Stillinger-Weber (force field) gives ordered CdS0.5Se0.5 (I-42d, no. 122) an energy per atom referenced to the P-4m2 structure of -1.72 meV per atom.

MN15 gives chalcopyrite Ga0.5Al0.5N (remark: doubtful: it includes the strain energy of another functional's geometry) an energy per atom referenced to the P-4m2 structure of -1.34 meV per atom.

WC predicts that ordered Mg0.5Zn0.5Se (P3m1, no. 156) (remark: doubtful: it includes the strain energy of another functional's geometry) has an energy per atom referenced to the P-4m2 structure of 2.99 meV per atom.

sX-LDA predicts that GaAlP2 (R3m) (remark: doubtful: it includes the strain energy of another functional's geometry) has an energy per atom referenced to the P-4m2 structure of 0.45 meV per atom.

MACE-MPA-0 (machine-learned potential) predicts that CuPt-ordered In0.5Ga0.5P has an energy per atom referenced to the P-4m2 structure of 14.57 meV per atom.

hybrid DFT (HSE06) predicts that aluminum monoxycarbide (Al2CO) (R-3m, no. 166) (remark: doubtful: it includes the strain energy of another functional's geometry) has an energy per atom referenced to the P-4m2 structure of -20.87 meV per atom.